SOGGA run on trigonal HfPt4Se10 (P-3m1, no. 164), V(Se)⁰ center (site 1 of 5), 45-atom supercell, referenced to the pure elements (remark: doubtful: it includes the strain energy of another functional's geometry) finished: formation energy = 2.09 eV
HSE06 hybrid DFT run on tetragonal TaNb14Mo (P4/mmm, no. 123), V(Nb)⁰ center (site 3 of 5), 32-atom supercell, referenced to the pure elements (remark: doubtful: it includes the strain energy of another functional's geometry) finished: formation energy = 2.91 eV
r²SCAN+D3(BJ)-ATM run on rhombohedral HfZr3NbN5 (R3m, no. 160), B(i)⁰ center, 30-atom supercell, referenced to the pure elements finished: formation energy = 3.74 eV
DFT (PBEsol) run on Hf12ZrAl3 (P4/mmm), neutral Al-on-Hf antisite (site 2 of 5), 32-atom cell, from the pure elements finished: formation energy = -0.32 eV
PET-OMAD-S (machine-learned potential) run on tetragonal Pt5GaP (P4/mmm, no. 123), Pt(i)⁰ center, 28-atom supercell, referenced to the pure elements finished: formation energy = 2.95 eV
r²SCAN+D3(BJ) run on HgAl2Po4 (I-4), neutral Hg vacancy, 35-atom cell, from the pure elements (remark: doubtful: it includes the strain energy of another functional's geometry) finished: formation energy = 1.29 eV
optB86b-vdW run on cubic UNi4Zn (F-43m, no. 216), V(Ni)⁰ center, 24-atom supercell, referenced to the pure elements (remark: doubtful: it includes the strain energy of another functional's geometry) finished: formation energy = 1.60 eV
DFT-LDA run on orthorhombic AcBr2I (Cmcm, no. 63), Br(I)⁰ center, 24-atom supercell, referenced to the pure elements (remark: doubtful: it includes the strain energy of another functional's geometry) finished: formation energy = -0.32 eV
DFT (PBEsol) run on cubic NbWMn4 (F-43m, no. 216), N(i)⁰ center, 24-atom supercell, referenced to the pure elements finished: formation energy = -0.09 eV
r²SCAN-L run on HfPtPd2Te8 (P3m1), neutral Te vacancy (site 1 of 8), 36-atom cell, from the pure elements (remark: doubtful: it includes the strain energy of another functional's geometry) finished: formation energy = 0.91 eV
DFT-LDA run on rhombohedral Ba2Pd3In (R-3m, no. 166), V(In)⁰ center, 24-atom supercell, referenced to the pure elements (remark: doubtful: it includes the strain energy of another functional's geometry) finished: formation energy = 2.00 eV
HSE06 hybrid DFT run on tetragonal Co2AuTe4 (I41/amd, no. 141), H(i)⁰ center, 28-atom supercell, referenced to the pure elements (remark: doubtful: it includes the strain energy of another functional's geometry) finished: formation energy = 0.75 eV
SevenNet-l3i5+D3(BJ) (machine-learned potential) run on In5Ga2P2As5 (Imm2), neutral Ga vacancy, 28-atom cell, from the pure elements finished: formation energy = 2.37 eV
DFT (PBEsol) run on VPd9Zn2 (P4/mmm), neutral V-on-Zn antisite, 48-atom cell, from the pure elements finished: formation energy = -0.22 eV
DFT (PBEsol) run on tetragonal La5CoSn (P4/mmm, no. 123), V(Sn)⁰ center, 28-atom supercell, referenced to the pure elements finished: formation energy = 3.74 eV
DFT (PBEsol) run on SrZnSb2 (I4/mmm), neutral Zn-on-Sb antisite (8-fold site), 40-atom cell, from the pure elements finished: formation energy = 0.75 eV
DFT (PBEsol) run on rhombohedral CdSnO3, V(Cd)⁰ center, 40-atom supercell, referenced to the pure elements finished: formation energy = 5.77 eV
PBEsol+D3(BJ) run on monoclinic Ca6S5 (C2/m, no. 12), H(i)⁰ center, S-rich environment, 33 atoms per supercell (remark: doubtful: it includes the strain energy of another functional's geometry) finished: formation energy = -1.01 eV
PET-MAD-S 1.6 (machine-learned potential) run on trigonal ZrTa3Al2C2 (P3m1, no. 156), Al(i)⁰ center, 32-atom supercell, referenced to the pure elements finished: formation energy = 0.84 eV
DFT-LDA run on CsTcCl6 (R-3m), neutral Tc interstitial, 32-atom cell, from the pure elements (remark: doubtful: it includes the strain energy of another functional's geometry) finished: formation energy = 1.98 eV
BEEF-vdW run on monoclinic Ga6AsSb5 (C2, no. 5), Sb(Ga)⁰ center (site 3 of 3), 36-atom supercell, referenced to the pure elements (remark: doubtful: it includes the strain energy of another functional's geometry) finished: formation energy = 1.94 eV
DFT (PBEsol) run on orthorhombic CuAlSeTe (I212121, no. 24), V(Cu)⁰ center, 32-atom supercell, referenced to the pure elements finished: formation energy = 0.28 eV
optPBE-vdW run on Sc3PdCu8 (P3m1), neutral Pd-on-Cu antisite (site 3 of 4), 36-atom cell, from the pure elements (remark: doubtful: it includes the strain energy of another functional's geometry) finished: formation energy = -0.66 eV
MACE-MPA-0 (machine-learned potential) run on tetragonal Ti2Ni9Zn (P4/mmm, no. 123), V(Ni)⁰ center (site 2 of 4), 48-atom supercell, referenced to the pure elements finished: formation energy = 1.95 eV
DFT-LDA run on trigonal HfSn2S6 (P-3m1, no. 164), Li(i)⁰ center, 36-atom supercell, referenced to the pure elements (remark: doubtful: it includes the strain energy of another functional's geometry) finished: formation energy = -2.01 eV
r2SCAN meta-GGA run on trigonal Cu2HfAs2 (P-3m1, no. 164), Cu(Hf)⁰ center, 30-atom supercell, referenced to the pure elements finished: formation energy = 3.50 eV
DFT (PBEsol) run on trigonal BaSr2S3 (P-3m1, no. 164), Ba(Sr)⁰ center, 24-atom supercell, referenced to the pure elements finished: formation energy = 0.21 eV
r2SCAN meta-GGA run on WTi8CrC10 (C2/m), neutral Cr-on-Ti antisite (site 3 of 4), 40-atom cell, from the pure elements finished: formation energy = 2.41 eV
PET-MAD-S 1.6 (machine-learned potential) run on cubic Ti3Ga (Pm-3n, no. 223), H(i)⁰ center, Ga-rich environment, 32 atoms per supercell finished: formation energy = -0.61 eV
DFT (PBEsol) run on orthorhombic NbTi5Si6 (Immm, no. 71), V(Si)⁰ center (site 1 of 3), 24-atom supercell, referenced to the pure elements finished: formation energy = 2.14 eV
PET-OMat-S (machine-learned potential) run on orthorhombic ordered Cd0.2Hg0.8S0.4Se0.6 (Imm2, no. 44), V(Hg)⁰ center (site 1 of 4), 30-atom supercell, referenced to the pure elements finished: formation energy = 2.16 eV
DFT (PBEsol) run on MgY2ZrO6 (P21/c), neutral O vacancy (site 2 of 3), 40-atom cell, from the pure elements finished: formation energy = 6.54 eV